| compound | space group | theory | remark | calculated energy gap [eV] |
|---|---|---|---|---|
| monoclinic O12Ru2Sm5 | C2/m | HSE06 | 4f levels left out | 2.13 |
| monoclinic AgC12N2H8Cl | C2 | HSE06 | - | 2.59 |
| hexagonal boron tribromide | P6_3/m | HSE06 | - | 4.81 |
| monoclinic Au6PdTi | C2/m | HSE06 | - | 0.00 |
| MgNi2O4 | I41/a | r2SCAN+U | - | 0.38 |
| CrSnO4 | C2/m | HSE06 | - | 1.91 |
| orthorhombic CdCsF6Pd | Imma | HSE06 | - | 2.36 |
| monoclinic C11H8F7N2O3PS | Pc | HSE06 | - | 4.07 |
| monoclinic Cs3Er2Se6Tb | C2/m | HSE06 | 4f levels left out | 2.57 |
| orthorhombic Ag4Al5Ba2Li | Amm2 | r²SCAN | - | 0.00 |
| trigonal Cl9KMn2Tl3 | P-3m1 | HSE06 | - | 0.00 |
| hexagonal CrNb4S8 | P6_3/mmc | HSE06 | - | 0.00 |